Computed values

compound & case & theory & remark & result \\
\hline
low-density amorphous InGaZnO$_4$ (5.53 g/cm³) & O atom (neighbours Ga at 1.89 Å (which has 4 O), In at 2.06 Å (5 O), In at 2.16 Å (6 O)), defect-free, quenched sample 6, 1 eV broadening, energy scale calibrated to ZnO's measured peak & LAK with a full core hole on r²SCAN geometries & not checked against measurements; a learned potential made the glass & peak cross-section of the O K-edge absorption (1st of 3 peaks) 1.21 Mb; peak cross-section of the O K-edge absorption (2nd of 3 peaks) 0.88 Mb; peak cross-section of the O K-edge absorption (3rd of 3 peaks) 0.41 Mb \\
amorphous 1:4:1 indium-gallium-zinc oxide & O atom (neighbours Ga at 1.83 Å (which has 4 O), Ga at 1.88 Å (5 O), Ga at 1.95 Å (5 O)), defect-free, quenched sample 4, 1 eV broadening, energy scale calibrated to ZnO's measured peak & LAK with a full core hole on r²SCAN geometries & not checked against measurements; a learned potential made the glass & peak cross-section of the O K-edge absorption (1st of 2 peaks) 0.86 Mb; peak cross-section of the O K-edge absorption (2nd of 2 peaks) 0.82 Mb \\